DFT results

beta-quartz SiO2
functional: RPBE
remark: doubtful: it includes the strain energy of another functional's geometry
energy relative to the P3121 structure: -6.44 meV/atom

BeF2 (space group Fm-3m)
functional: PBE
energy relative to the P3121 structure: 916.6 meV/atom

trigonal Se (space group P3221)
functional: LDA
energy relative to the P3121 structure: 0.00 meV/atom

Te (space group Cmmm)
functional: SCAN
remark: doubtful: it includes the strain energy of another functional's geometry
energy relative to the P3121 structure: 27.81 meV/atom

BSbO4 (space group P6422)
functional: PBEsol
energy relative to the P3121 structure: 143.0 meV/atom

fluorite TiO2
functional: GFN1-xTB (tight binding)
energy relative to the P3121 structure: 248.8 meV/atom

rutile GeO2
functional: LDA
energy relative to the P3121 structure: -95.68 meV/atom